DFT results

Task: estimate the r²SCAN, quasi-harmonic to first order result for Y3Ni4Ga4 in Immm.
Answer: direction-averaged linear expansion coefficient αL(300 K) computed with the r2SCAN functional 13.54 10⁻⁶/K, average linear thermal expansion coefficient from 300 to 1000 K calculated with r2SCAN 14.1 10⁻⁶/K, r2SCAN Grüneisen parameter γ at 300 K 1.82 and thermal pressure coefficient αK_T at 300 K calculated with r²SCAN 4.31 MPa/K

Q: What does r²SCAN, quasi-harmonic to first order give for CaO3 in Aea2?
A: The direction-averaged linear expansion coefficient αL(300 K) computed with the r2SCAN functional is 13.2 10⁻⁶/K, the average linear thermal expansion coefficient from 300 to 1000 K calculated with r2SCAN is 14.9 10⁻⁶/K, the r2SCAN Grüneisen parameter γ at 300 K is 1.16 and the thermal pressure coefficient αK_T at 300 K calculated with r²SCAN is 3.02 MPa/K.

Task: estimate the r²SCAN, quasi-harmonic to first order result for Sc2CdN in Cmcm.
Answer: direction-averaged linear expansion coefficient αL(300 K) computed with the r2SCAN functional 11.04 10⁻⁶/K, average linear thermal expansion coefficient from 300 to 1000 K calculated with r2SCAN 12.2 10⁻⁶/K, r2SCAN Grüneisen parameter γ at 300 K 1.49 and thermal pressure coefficient αK_T at 300 K calculated with r²SCAN 3.27 MPa/K

Q: What does r²SCAN, quasi-harmonic to first order give for TiMoB2 in Amm2?
A: The direction-averaged linear expansion coefficient αL(300 K) computed with the r2SCAN functional is 5.1 10⁻⁶/K, the average linear thermal expansion coefficient from 300 to 1000 K calculated with r2SCAN is 6.6 10⁻⁶/K, the r2SCAN Grüneisen parameter γ at 300 K is 1.46 and the thermal pressure coefficient αK_T at 300 K calculated with r²SCAN is 4.14 MPa/K.

Task: estimate the r²SCAN, quasi-harmonic to first order result for DyIr6B4 in P6/mmm.
Answer: direction-averaged linear expansion coefficient αL(300 K) computed with the r2SCAN functional 6.0 10⁻⁶/K, average linear thermal expansion coefficient from 300 to 1000 K calculated with r2SCAN 6.87 10⁻⁶/K, r2SCAN Grüneisen parameter γ at 300 K 1.80 and thermal pressure coefficient αK_T at 300 K calculated with r²SCAN 4.41 MPa/K

Q: What does r²SCAN, quasi-harmonic to first order give for D022 NbAl3 in I4/mmm?
A: The direction-averaged linear expansion coefficient αL(300 K) computed with the r2SCAN functional is 8.5 10⁻⁶/K, the average linear thermal expansion coefficient from 300 to 1000 K calculated with r2SCAN is 9.4 10⁻⁶/K, the r2SCAN Grüneisen parameter γ at 300 K is 1.49 and the thermal pressure coefficient αK_T at 300 K calculated with r²SCAN is 3.41 MPa/K.

Task: estimate the r²SCAN, quasi-harmonic to first order result for Cd2MnTe3 in P3m1.
Answer: direction-averaged linear expansion coefficient αL(300 K) computed with the r2SCAN functional 5.3 10⁻⁶/K, average linear thermal expansion coefficient from 300 to 1000 K calculated with r2SCAN 5.6 10⁻⁶/K, r2SCAN Grüneisen parameter γ at 300 K 0.53 and thermal pressure coefficient αK_T at 300 K calculated with r²SCAN 0.63 MPa/K

Q: What does r²SCAN, quasi-harmonic to first order give for MnGa2S4 in I-4?
A: The direction-averaged linear expansion coefficient αL(300 K) computed with the r2SCAN functional is 7.1 10⁻⁶/K, the average linear thermal expansion coefficient from 300 to 1000 K calculated with r2SCAN is 7.9 10⁻⁶/K, the r2SCAN Grüneisen parameter γ at 300 K is 0.56 and the thermal pressure coefficient αK_T at 300 K calculated with r²SCAN is 0.94 MPa/K.

Q: What does r²SCAN, quasi-harmonic to first order give for Ho2SeS2 in Immm?
A: The direction-averaged linear expansion coefficient αL(300 K) computed with the r2SCAN functional is 7.4 10⁻⁶/K, the average linear thermal expansion coefficient from 300 to 1000 K calculated with r2SCAN is 7.8 10⁻⁶/K, the r2SCAN Grüneisen parameter γ at 300 K is 0.84 and the thermal pressure coefficient αK_T at 300 K calculated with r²SCAN is 1.20 MPa/K.

Task: estimate the r²SCAN, quasi-harmonic to first order result for YRuO4 in P21/c.
Answer: direction-averaged linear expansion coefficient αL(300 K) computed with the r2SCAN functional 5.9 10⁻⁶/K, average linear thermal expansion coefficient from 300 to 1000 K calculated with r2SCAN 7.1 10⁻⁶/K, r2SCAN Grüneisen parameter γ at 300 K 1.08 and thermal pressure coefficient αK_T at 300 K calculated with r²SCAN 2.86 MPa/K

Q: What does r²SCAN, quasi-harmonic to first order give for Fe3Co4Al in Im-3m?
A: The direction-averaged linear expansion coefficient αL(300 K) computed with the r2SCAN functional is 8.4 10⁻⁶/K, the average linear thermal expansion coefficient from 300 to 1000 K calculated with r2SCAN is 9.1 10⁻⁶/K, the r2SCAN Grüneisen parameter γ at 300 K is 1.53 and the thermal pressure coefficient αK_T at 300 K calculated with r²SCAN is 4.94 MPa/K.

Task: estimate the r²SCAN, quasi-harmonic to first order result for Ti3InC2 MAX phase.
Answer: direction-averaged linear expansion coefficient αL(300 K) computed with the r2SCAN functional 6.94 10⁻⁶/K, average linear thermal expansion coefficient from 300 to 1000 K calculated with r2SCAN 8.2 10⁻⁶/K, r2SCAN Grüneisen parameter γ at 300 K 1.36 and thermal pressure coefficient αK_T at 300 K calculated with r²SCAN 3.24 MPa/K

Q: What does r²SCAN, quasi-harmonic to first order give for La2MnPd9 in P4/mmm?
A: The direction-averaged linear expansion coefficient αL(300 K) computed with the r2SCAN functional is 14.97 10⁻⁶/K, the average linear thermal expansion coefficient from 300 to 1000 K calculated with r2SCAN is 15.3 10⁻⁶/K, the r2SCAN Grüneisen parameter γ at 300 K is 2.40 and the thermal pressure coefficient αK_T at 300 K calculated with r²SCAN is 5.62 MPa/K.

Task: estimate the r²SCAN, quasi-harmonic to first order result for KLi3PbO4 in P-1.
Answer: direction-averaged linear expansion coefficient αL(300 K) computed with the r2SCAN functional 17.9 10⁻⁶/K, r2SCAN Grüneisen parameter γ at 300 K 1.27 and thermal pressure coefficient αK_T at 300 K calculated with r²SCAN 3.34 MPa/K

Task: estimate the r²SCAN, quasi-harmonic to first order result for TaMo in Pm-3m.
Answer: direction-averaged linear expansion coefficient αL(300 K) computed with the r2SCAN functional 5.8 10⁻⁶/K, average linear thermal expansion coefficient from 300 to 1000 K calculated with r2SCAN 6.3 10⁻⁶/K, r2SCAN Grüneisen parameter γ at 300 K 1.74 and thermal pressure coefficient αK_T at 300 K calculated with r²SCAN 4.15 MPa/K

Q: What does r²SCAN+rVV10, quasi-harmonic to first order give for InSCl in P21/c?
A: The direction-averaged linear expansion coefficient αL(300 K) computed with the r2SCAN functional is 22.0 10⁻⁶/K, the r2SCAN Grüneisen parameter γ at 300 K is 0.86 and the thermal pressure coefficient αK_T at 300 K calculated with r²SCAN is 1.34 MPa/K.

Task: estimate the r²SCAN, quasi-harmonic to first order result for Sr3MgSi2O8 in C2/c.
Answer: direction-averaged linear expansion coefficient αL(300 K) computed with the r2SCAN functional 10.4 10⁻⁶/K, average linear thermal expansion coefficient from 300 to 1000 K calculated with r2SCAN 11.8 10⁻⁶/K, r2SCAN Grüneisen parameter γ at 300 K 1.40 and thermal pressure coefficient αK_T at 300 K calculated with r²SCAN 3.32 MPa/K

Q: What does r²SCAN, quasi-harmonic to first order give for Y3PbC in Pm-3m?
A: The direction-averaged linear expansion coefficient αL(300 K) computed with the r2SCAN functional is 9.22 10⁻⁶/K, the average linear thermal expansion coefficient from 300 to 1000 K calculated with r2SCAN is 10.0 10⁻⁶/K, the r2SCAN Grüneisen parameter γ at 300 K is 1.39 and the thermal pressure coefficient αK_T at 300 K calculated with r²SCAN is 2.26 MPa/K.

Q: What does r²SCAN, quasi-harmonic to first order give for Pd2Si in P-62m?
A: The direction-averaged linear expansion coefficient αL(300 K) computed with the r2SCAN functional is 14.49 10⁻⁶/K, the average linear thermal expansion coefficient from 300 to 1000 K calculated with r2SCAN is 15.1 10⁻⁶/K, the r2SCAN Grüneisen parameter γ at 300 K is 2.95 and the thermal pressure coefficient αK_T at 300 K calculated with r²SCAN is 8.03 MPa/K.
In the lab, Pd2Si (P-62m) shows a linear thermal expansion coefficient of 15.5 10⁻⁶/K.

Q: What does r²SCAN, quasi-harmonic to first order give for ordered Hf0.25Ti0.75B2 in P6/mmm?
A: The direction-averaged linear expansion coefficient αL(300 K) computed with the r2SCAN functional is 5.2 10⁻⁶/K, the average linear thermal expansion coefficient from 300 to 1000 K calculated with r2SCAN is 7.16 10⁻⁶/K, the r2SCAN Grüneisen parameter γ at 300 K is 1.38 and the thermal pressure coefficient αK_T at 300 K calculated with r²SCAN is 3.88 MPa/K.

Q: What does r²SCAN, quasi-harmonic to first order give for NiMnFeS4 in Imma?
A: The direction-averaged linear expansion coefficient αL(300 K) computed with the r2SCAN functional is 10.4 10⁻⁶/K, the average linear thermal expansion coefficient from 300 to 1000 K calculated with r2SCAN is 11.4 10⁻⁶/K, the r2SCAN Grüneisen parameter γ at 300 K is 1.14 and the thermal pressure coefficient αK_T at 300 K calculated with r²SCAN is 2.53 MPa/K.

Q: What does r²SCAN, quasi-harmonic to first order give for LaRhP in I41md?
A: The direction-averaged linear expansion coefficient αL(300 K) computed with the r2SCAN functional is 9.0 10⁻⁶/K, the average linear thermal expansion coefficient from 300 to 1000 K calculated with r2SCAN is 9.6 10⁻⁶/K, the r2SCAN Grüneisen parameter γ at 300 K is 1.711 and the thermal pressure coefficient αK_T at 300 K calculated with r²SCAN is 3.29 MPa/K.

Q: What does r²SCAN, quasi-harmonic to first order give for BaGa2SiSe6 in P1?
A: The direction-averaged linear expansion coefficient αL(300 K) computed with the r2SCAN functional is 13.9 10⁻⁶/K, the average linear thermal expansion coefficient from 300 to 1000 K calculated with r2SCAN is 14.3 10⁻⁶/K, the r2SCAN Grüneisen parameter γ at 300 K is 0.86 and the thermal pressure coefficient αK_T at 300 K calculated with r²SCAN is 1.22 MPa/K.

Q: What does r²SCAN, quasi-harmonic to first order give for Y5ZrN6 in C2/m?
A: The direction-averaged linear expansion coefficient αL(300 K) computed with the r2SCAN functional is 7.9 10⁻⁶/K, the average linear thermal expansion coefficient from 300 to 1000 K calculated with r2SCAN is 8.93 10⁻⁶/K, the r2SCAN Grüneisen parameter γ at 300 K is 1.77 and the thermal pressure coefficient αK_T at 300 K calculated with r²SCAN is 4.27 MPa/K.